DFT results

formula  case  theory  remark  log10 of the pseudo-first-order rate constant (s⁻¹) for reaction of a free site with the gas at 1 Torr and 100 °C  log10 of the pseudo-first-order rate constant (s⁻¹) for reaction of a free site with the gas at 1 Torr and 200 °C  log10 of the pseudo-first-order rate constant (s⁻¹) for reaction of a free site with the gas at 1 Torr and 300 °C  log10 of the pseudo-first-order rate constant (s⁻¹) for reaction of a free site with the gas at 1 Torr and 400 °C  log10(k_f/s⁻¹) at 100 °C starting from the adsorbed pre-reaction complex  log10(k_f/s⁻¹) at 200 °C starting from the adsorbed pre-reaction complex
(101)-oriented alpha-cristobalite SiO₂ with a silanol number of 4.9 OH/nm2 (all single silanols)  reaction O-SiHMe2* + H2O → O-SiMe2(OH)* + H2 (co-reactant's ligand exchange; following O-H* + SiH2Me2 → O-SiHMe2* + H2; the grafted Si is bonded to one O of the surface), lateral cell size 1.63 nm²  transition-state theory on RPBE//r²SCAN+rVV10  r2SCAN+rVV10 missed its lab check on barriers  -17.6  -13.9  -11.5  -9.8  -10.2  -6.0